Calculated properties

LAK ΔSCF on r²SCAN geometries run on amorphous In-Ga-Zn-O (In:Ga:Zn = 5:1:6), O atom (neighbours Zn at 1.93 Å (which has 4 O), Zn at 1.94 Å (4 O), Ga at 2.02 Å (5 O), In at 2.25 Å (6 O)), sample 6, generated by quenching, no defect introduced (remark: not checked against measurements; a learned potential made the glass) finished: O 1s binding energy relative to the average for oxygen in the defect-free film = -0.17 eV
HSE06 ΔSCF run on amorphous ZrO2 on amorphous SiO2, O atom (bonded to 1 Si at 1.63 Å and 2 Zr at 2.20 to 2.26 Å; 4.5 Å from the defect's centre; 0.9 Å into the amorphous ZrO2 from the interface) at an O vacancy (charge 0; 3.1 Å into the amorphous SiO2 from the interface) in a stack (remark: atoms' shifts narrowly missed their lab check; one small model of the interface) finished: ΔBE(O 1s) vs. the interior mean of defect-free amorphous ZrO2 = 0.81 eV
PBEsol ΔSCF on HSE06 geometries run on amorphous ZrO2 on amorphous Al2O3, O atom (bonded to 2 Al at 1.73 to 1.76 Å with an angle of 115°; 3.3 Å from the defect's centre; 4.7 Å into the amorphous Al2O3 from the other interface) at an O vacancy (charge 0; 5.2 Å into the amorphous Al2O3 from the interface) in a stack (remark: atoms' shifts narrowly missed their lab check; one small model of the interface) finished: ΔEB(O 1s) relative to the same atom in the defect-free system = -0.06 eV, initial-state part of the defect-induced O 1s BE shift (same atom, with vs. without the defect) = -0.01 eV, final-state contribution to the O 1s core-level shift relative to the same atom without the defect = -0.05 eV
PBEsol ΔSCF on r²SCAN+rVV10 geometries run on Ir(111) slab with a p(2×2) array of O adatoms in threefold fcc positions (¼ monolayer), O atom (bonded to C and Ti) of intact adsorbed Ti(OMe)4, adsorbed at a surface density of 0.98 × 10¹⁴ per cm² (remark: not checked against measurements; a bond of the surface opens) finished: core-level O 1s binding-energy shift (relative to O bonded to C and Ti in gaseous Ti(OMe)4, after adding the adsorbate-free surface's work function) = 0.14 eV
HSE06 ΔSCF on r²SCAN geometries run on amorphous In-Ga-Zn-O (In:Ga:Zn = 2:1:2), O atom (neighbours Ga at 1.85 Å (which has 5 O), Zn at 1.97 Å (4 O), In at 2.20 Å (6 O), In at 2.58 Å (6 O)), sample 6, generated by quenching, no defect introduced (remark: not checked against measurements; a learned potential made the glass) finished: O 1s binding energy relative to the average for oxygen in the defect-free film = -0.45 eV
r²SCAN ΔSCF on r²SCAN+rVV10 geometries run on dried non-crystalline SiO2 with strained, surface-exposed Si and free OH at an areal density of 1.4 nm⁻², O atom (in CH3O; bonded to C, and to Si of the surface) of reacted SiPh(OMe)3 (split into C8H11O2Si (on O) and CH3O (on Si)), adsorbed at a surface density of 0.69 × 10¹⁴ per cm² (remark: not checked against measurements; one small patch, and a learned potential made the glass; the surface is metastable, as it has a lower form; other products may be lower) finished: core-level O 1s binding-energy shift (relative to O bonded to C and Si in gaseous SiPh(OMe)3) = -0.37 eV, initial-state part of the O 1s shift (relative to O bonded to C and Si in gaseous SiPh(OMe)3) = 0.25 eV
HSE06 ΔSCF on r²SCAN+rVV10 geometries run on β-Si3N4(0001) surface with 6.0 NH2 and 6.0 NH groups per nm², O atom (in a molecule with no bond to the surface; bonded to C and Si; one of 3 alike) of intact adsorbed Si(nPr)(OMe)3, adsorbed at a surface density of 0.67 × 10¹⁴ per cm² (remark: not checked against measurements) finished: core-level O 1s binding-energy shift (relative to O bonded to C and Si in gaseous Si(nPr)(OMe)3) = -0.39 eV
r²SCAN ΔSCF on HSE06 geometries run on HfO2 on InGaZnO4 (both amorphous), O atom (bonded to 1 H at 1.01 Å, 2 In at 2.13 to 2.30 Å and 1 Hf at 2.49 Å; bonded to the added H; 1.1 Å into the amorphous InGaZnO4 from the interface) at Hf on Ga's site with added H (charge +2; 2.3 Å into the amorphous InGaZnO4 from the interface) in a stack (remark: atoms' shifts narrowly missed their lab check; one small model of the interface; includes a wider rearrangement of the stack) finished: ΔBE(O 1s) vs. the interior mean of defect-free amorphous InGaZnO4 = 1.34 eV
LAK ΔSCF on r²SCAN geometries run on amorphous indium zinc oxide with an atomic In:Zn ratio of 5:1, O atom (of those within 4 Å) whose 1s level changes most at an O vacancy holding one H (charge +1) (remark: not checked against measurements; a learned potential made the glass; without the cell's charged background, about 0.2 eV higher per unit of positive charge; some sites include a lasting rearrangement of the glass) finished: mean O 1s core-level binding-energy shift over 21 sites (relative to the O mean in the defect-free film) = 0.19 eV, O 1s chemical shift with respect to the average O 1s binding energy in the defect-free film, lowest of 21 sites = -0.30 eV, ΔBE(O 1s) relative to the O mean in the defect-free film (max of 21 sites) = 0.71 eV, relative O 1s binding energy (O mean in the defect-free film set to zero), mean across the 8 sites with 3 In + 1 Zn coordination = 0.35 eV, site-averaged O 1s CLS in 4-fold indium coordination (9 sites, site BE minus mean O BE in the defect-free film) = 0.06 eV
PBEsol ΔSCF on HSE06 geometries run on SiO2/4H-SiC(11-20) interface, O atom (bonded to 3 Si at 1.73 to 1.96 Å; 0.4 Å from the defect's centre; 1.1 Å into the 4H-SiC from the interface) at a C vacancy (charge 0; 0.8 Å into the 4H-SiC from the interface) in a stack (remark: atoms' shifts narrowly missed their lab check; one small model of the interface; atoms move off their sites) finished: ΔEB(O 1s) relative to the same atom in the defect-free system = 0.92 eV, initial-state part of the defect-induced O 1s BE shift (same atom, with vs. without the defect) = 1.06 eV, final-state contribution to the O 1s core-level shift relative to the same atom without the defect = -0.14 eV
HSE06 ΔSCF on r²SCAN geometries run on baddeleyite (ZrO2), Si–Al defect pair (Si_Zr–Al_Zr), charge -1, atom: O with 1 Si at 1.66 Å, 1 Al at 1.98 Å and 1 Zr at 2.19 Å, 1.7 Å from the defect (remark: such values missed their lab check) finished: O 1s BE shift referenced to the same crystallographic site in the pristine host = 0.72 eV, O 1s BE shift referenced to the mean over O sites in the pristine host = 0.47 eV
r²SCAN ΔSCF run on amorphous In-Ga-Zn-O (In:Ga:Zn = 2:1:1), O atom (neighbours Ga at 1.85 Å (which has 3 O), Zn at 1.93 Å (5 O), In at 2.07 Å (5 O); 2.33 Å from the defect) at an O vacancy (charge 0; the missing O was bonded to 1 In and 2 Ga; nearest metals Ga at 1.1 Å, Ga at 1.7 Å, In at 2.6 Å, In at 3.0 Å and Zn at 3.3 Å) (remark: not checked against measurements; a learned potential made the glass) finished: O 1s binding energy relative to the average for oxygen in the defect-free film = -0.18 eV
HSE06 ΔSCF on r²SCAN geometries run on amorphous gallium zinc oxide with an atomic Ga:Zn ratio of 1:2, O atom (neighbours Ga at 1.89 Å (which has 4 O), Zn at 1.99 Å (4 O), Zn at 2.00 Å (4 O), Zn at 2.05 Å (4 O); 3.89 Å from the defect) at an O vacancy holding one H (charge +1; as H on metal; the missing O was bonded to 1 Ga and 3 Zn; nearest metals Ga at 1.8 Å, Zn at 2.3 Å, Zn at 2.4 Å, Zn at 2.5 Å and Zn at 3.6 Å) (remark: not checked against measurements; a learned potential made the glass; without the cell's charged background, about 0.2 eV higher per unit of positive charge) finished: O 1s binding energy relative to the average for oxygen in the defect-free film = -0.10 eV
PBEsol ΔSCF on r²SCAN+rVV10 geometries run on bare Mo(110), O atom (bonded to C) of intact adsorbed Co(CO)3(NO), coverage 0.89 per nm² (remark: not checked against measurements; a charge-transfer final state, so the main line may lie higher) finished: O 1s BE shift (after adding the work function of the surface without adsorbates, reference: O attached to C in Co(CO)3(NO) vapor) = -2.90 eV
PBEsol ΔSCF on r²SCAN+rVV10 geometries run on monoclinic HfO2 (-111) surface after fluorination (18.3 × 10¹⁴ F atoms/cm²), O atom (bonded to Mo) of intact adsorbed MoOCl4, adsorbed at a surface density of 0.76 × 10¹⁴ per cm² (remark: not checked against measurements; the surface is metastable, as it has a lower form) finished: O 1s BE shift (reference: O attached to Mo in MoOCl4 vapor) = -1.18 eV
r²SCAN ΔSCF run on amorphous indium zinc oxide with an atomic In:Zn ratio of 1:2, O atom (neighbours Zn at 1.97 Å (which has 4 O), In at 2.07 Å (5 O), Zn at 2.10 Å (5 O), Zn at 2.41 Å (4 O); 2.37 Å from the defect) at an O vacancy (charge +2; the missing O was bonded to 2 In and 2 Zn; nearest metals Zn at 2.3 Å, Zn at 2.3 Å, In at 2.7 Å, In at 3.0 Å and Zn at 3.0 Å) (remark: not checked against measurements; a learned potential made the glass; without the cell's charged background, about 0.2 eV higher per unit of positive charge) finished: O 1s binding energy relative to the average for oxygen in the defect-free film = 0.23 eV
HSE06 ΔSCF on r²SCAN geometries run on amorphous InGaZnO4 cooled from the melt at 3 K/ps, O atom (neighbours Ga at 1.84 Å (which has 4 O), Ga at 1.85 Å (4 O), Zn at 2.06 Å (5 O); H at 2.27 Å; 2.27 Å from the defect) at an O vacancy with one H 2.9 Å away (charge -1; as H on metal; the missing O was bonded to 3 In; the metals nearest to the vacant site are In at 1.9 Å, In at 1.9 Å, In at 2.0 Å, Zn at 2.9 Å and Ga at 3.5 Å) (remark: not checked against measurements; a learned potential made the glass; metals trap two of the electrons, and in HSE06 such forms are almost never as stable as charge +1; includes a lasting rearrangement of the glass; without the cell's charged background, about 0.2 eV higher per unit of positive charge) finished: O 1s binding energy relative to the average for oxygen in the defect-free film = -0.09 eV
PBEsol ΔSCF on r²SCAN+rVV10 geometries run on hydroxylated (0001) surface of wurtzite ZnO with 5.6 bridging OH groups per nm², O atom (in C3H9O3Sn; bonded to C and Sn; one of 2 alike) of the adsorbed product of the step O-H* + Sn(OMe)4 → O-Sn(OMe)3* + MeOH, adsorbed at a surface density of 0.92 × 10¹⁴ per cm² (remark: not checked against measurements; the slab has an unscreened polarization field; the product may have lower forms) finished: core-level O 1s binding-energy shift (relative to O bonded to C and Sn in gaseous Sn(OMe)4) = -3.17 eV
PBEsol ΔSCF on HSE06 geometries run on SiO2 on InGaZnO4 (both amorphous), O atom (bonded to 1 H at 0.96 Å and 2 In at 2.10 to 2.19 Å; bonded to the added H; 4.0 Å into the amorphous InGaZnO4 from the interface) at an O vacancy with added 2 H (charge +4; 6.0 Å into the amorphous InGaZnO4 from the interface) in a stack (remark: atoms' shifts narrowly missed their lab check; one small model of the interface; includes a wider rearrangement of the stack; an unsure alignment; the passivant doesn't stay bonded at the defect) finished: ΔEB(O 1s) relative to the same atom in the defect-free system = 1.85 eV, initial-state part of the defect-induced O 1s BE shift (same atom, with vs. without the defect) = 1.20 eV, final-state contribution to the O 1s core-level shift relative to the same atom without the defect = 0.65 eV
PBEsol ΔSCF on r²SCAN+rVV10 geometries run on pristine Cu(111), O atom (bonded to C and Si; one of 2 alike) of intact adsorbed SiPh(OMe)3, adsorbed at a surface density of 0.67 × 10¹⁴ per cm² (remark: not checked against measurements; the hole is probably overscreened in this small cell; a charge-transfer final state, so the main line may lie higher) finished: core-level O 1s binding-energy shift (relative to O bonded to C and Si in gaseous SiPh(OMe)3, after adding the adsorbate-free surface's work function) = 0.15 eV
r²SCAN ΔSCF run on amorphous In-Ga-Zn-O (In:Ga:Zn = 2:3:1), random atom, no defects (remark: not checked against measurements; a learned potential made the glass) finished: mean O 1s core-level binding-energy shift over 64 sites (relative to the O mean in the defect-free film) = -0.01 eV, O 1s chemical shift with respect to the average O 1s binding energy in the defect-free film, lowest of 64 sites = -0.83 eV, ΔBE(O 1s) relative to the O mean in the defect-free film (max of 64 sites) = 0.89 eV, O 1s ΔBE spread (1σ over 64 sites) = 0.44 eV, relative O 1s binding energy (O mean in the defect-free film set to zero), mean across the 7 sites with 2 Ga + 1 Zn coordination = -0.06 eV, relative O 1s binding energy (O mean in the defect-free film set to zero), mean across the 3 sites with 2 Ga + 2 Zn coordination = 0.34 eV
HSE06 ΔSCF on r²SCAN+rVV10 geometries run on bare (0001) surface of α-Al2O3, O atom (bonded to C, and to Al of the surface; O-C 1.17 Å, O-surface Al 2.05 Å; one of 2 alike) of intact adsorbed dicobalt hexacarbonyl tert-butylacetylene, adsorbed at a surface density of 0.73 × 10¹⁴ per cm² (remark: not checked against measurements; a bond of the surface opens; less sure, as electrons probably drifted into a level that the hole pulls down) finished: core-level O 1s binding-energy shift (relative to O bonded to C in gaseous CCTBA) = 0.16 eV
r²SCAN ΔSCF on r²SCAN+rVV10 geometries run on hydroxylated hexagonal La2O3(0001) surface at a coverage of 10.0 OH nm⁻², surface O atom (bonded to 2 La, and to Hf of the adsorbate; 0.2 Å below the adsorbate-free surface's top heavy atom) beside the adsorbed product of the step O-Hf(NMe2)3* + H2O → O-Hf(NMe2)2(OH)* + HNMe2 (earlier: Hf(NMe2)4 binds at O-H and loses NMe2 as HNMe2), adsorbed at a surface density of 0.83 × 10¹⁴ per cm² (remark: its lab check passed, but had no case like this; one of several forms of this termination; the surface is metastable, as it has a lower form; the substrate's O line converged slowly; the product may have lower forms; a little less sure, as it converged slowly) finished: O 1s core-level shift with respect to the substrate line = 0.33 eV, O 1s XPS shift due to final-state effects, measured from the substrate's own peak = 0.33 eV
LAK ΔSCF on r²SCAN geometries run on amorphous gallium zinc oxide with an atomic Ga:Zn ratio of 5:1, O atom (neighbours Ga at 1.81 Å (which has 5 O), Ga at 1.83 Å (5 O), Zn at 1.99 Å (4 O); 3.27 Å from the defect) at an O vacancy holding one H (charge -1; as H on metal; the missing O was bonded to 2 Ga and 2 Zn; nearest metals Zn at 1.6 Å, Ga at 1.8 Å, Ga at 2.1 Å, Zn at 2.2 Å and Ga at 3.2 Å) (remark: not checked against measurements; a learned potential made the glass; metals trap two of the electrons; without the cell's charged background, about 0.2 eV higher per unit of positive charge) finished: O 1s binding energy relative to the average for oxygen in the defect-free film = -0.80 eV